Simulation summary

We ran rev-vdW-DF2 on atomic Cl adsorbed on Ru(0001) precovered with 7.9 Cl per nm² (1.02 nm² cell) and found that its shortest bond from adsorbate Cl to surface Ru is 2.50 Å.